Computed values

crystal & symmetry & functional & result \\
\hline
TaNi2Cu & I-4m2, no. 119 & DFT-PBEsol & resistivity times mean free path, ρλ (in the basal plane) 7.353 10⁻¹⁶ Ω m²; resistivity times mean free path, ρλ (along c) 31.23 10⁻¹⁶ Ω m²; Poisson's ratio (Hill average) 0.375 \\
Hf2NbAg & P4/mmm, no. 123 & DFT-r2SCAN & resistivity times mean free path, ρλ (in the basal plane) 8.113 10⁻¹⁶ Ω m²; resistivity times mean free path, ρλ (along c) 13.50 10⁻¹⁶ Ω m² \\
RhPt & R-3m & DFT (LDA) & resistivity times mean free path, ρλ (in the basal plane) 3.471 10⁻¹⁶ Ω m²; resistivity times mean free path, ρλ (along c) 3.335 10⁻¹⁶ Ω m² \\
SrCa2Al & P4mm & DFT-r2SCAN & resistivity times mean free path, ρλ (in the basal plane) 20.59 10⁻¹⁶ Ω m²; resistivity times mean free path, ρλ (along c) 15.89 10⁻¹⁶ Ω m² \\